Computed values

Compound & Symmetry & Functional & Formation energy [eV per atom] \\
\hline
In$_2$Al$_2$AsBi$_3$ & P3m1 & DFT (r2SCAN) & -0.1 \\